O_i in low-density a-InGaZnO4 (ρ = 5.24 g/cm³), site where the 0 charge state forms a peroxide anion, each O coordinated to two In, at 2.15 and 2.43 Å for one O and 2.15 and 2.23 Å for the other
functional: HSE06 (relaxed in HSE06)
remark: a learned potential made the glass; not checked against measurements, and a related check on crystals missed; one site in one model; includes a lasting rearrangement of the glass
(0/-) level's depth below the conduction band minimum: 0.71 eV
(-/2-) level's depth below the conduction band minimum: 1.60 eV
(0/2-) level relative to the valence band maximum: 1.50 eV
acceptor ionization energy (0/-): 1.94 eV
(-/2-) level relative to the valence band maximum: 1.05 eV